DFT results

With PBEsol + non-self-consistent spin-orbit coupling on rescaled r²SCAN geometries, we obtain for rhodium aluminide (RhAl) in #221 (remark: not checked against measurements) an area-normalized bulk ballistic conductance G_bal/A along [110] at 300 K of 0.422 ×10¹⁵ S/m².